DFT results

| compound | system | theory | remark | result |
|---|---|---|---|---|
| V_O + 2 F near the a-La2O3/a-SiO2 interface | 1.8 Å deep in a-La2O3, measured from interface 1 | r2SCAN | one site in one model; a lower electronic state wasn't relaxed; includes a wider rearrangement of the stack; not checked against measurements | binding energy (positive if bound) relative to 2 free F atoms (charge 0 before and after) 14.70 eV; binding energy (positive if bound) relative to 2 free F atoms (Fermi level at the CBM of amorphous La2O3) 14.70 eV |
| 2 F added to a regular As-As bond near the interface of Al2O3 on the As-terminated (001) face of In0.5Ga0.5As | top interface Al2O3/In0.5Ga0.5As(001) with As termination, no. 1, 1.2 Å on the In0.5Ga0.5As side | r2SCAN | one site in one model; the passivant doesn't stay bonded at the defect; includes a wider rearrangement of the stack; not checked against measurements | binding energy (positive if bound) relative to 2 free F atoms (charge +1 before and after) 9.41 eV |
| an S vacancy with added 2 F near the interface of amorphous HfO2 on monolayer MoS2 | 1.5 Å into the monolayer MoS2 from interface 1 | HISS | one site in one model; the defect moves or rebonds away from this site; includes a wider rearrangement of the stack; not checked against measurements | binding energy (positive if bound) relative to 2 free F atoms (Fermi level at the VBM of monolayer MoS2) 8.67 eV |
| V_O + 2 F near the a-HfO2/a-In2O3 interface | 2.0 Å deep in a-HfO2, measured from interface 1 | HSE06 | one site in one model; a lower state of another sort isn't counted; a lower structure may be missing; not checked against measurements | binding energy (positive if bound) relative to 2 free F atoms (Fermi level at the VBM of amorphous In2O3) 5.14 eV |
| O vacancy with added 2 F near the interface of SiO2 on Si(001) (model 3) | depth in Si = 0.3 Å, relative to interface 1 | r2SCAN | one site in one model; includes a wider rearrangement of the stack; not checked against measurements | binding energy (positive if bound) relative to 2 free F atoms (charge 0 before and after) 10.08 eV; binding energy (positive if bound) relative to 2 free F atoms (Fermi level at the VBM of Si) 10.08 eV; binding energy (positive if bound) relative to 2 free F atoms (Fermi level at mid-gap of Si) 10.08 eV; binding energy (positive if bound) relative to 2 free F atoms (Fermi level at the CBM of Si) 10.08 eV |
| complex of one oxygen vacancy and 2 fluorine atoms near the interface of orthorhombic-phase HfO2(100) on amorphous SiO2 | in o-HfO2, 0.3 Å away from interface 1 | HISS | one site in one model; not checked against measurements | binding energy (positive if bound) relative to 2 free F atoms (charge +2 before and after) 5.90 eV; binding energy (positive if bound) relative to 2 free F atoms (charge 0 before and after) 10.76 eV; binding energy (positive if bound) relative to 2 free F atoms (Fermi level at the VBM of orthorhombic HfO2) 5.90 eV; binding energy (positive if bound) relative to 2 free F atoms (Fermi level at mid-gap of orthorhombic HfO2) 8.76 eV; binding energy (positive if bound) relative to 2 free F atoms (Fermi level at the CBM of orthorhombic HfO2) 8.55 eV |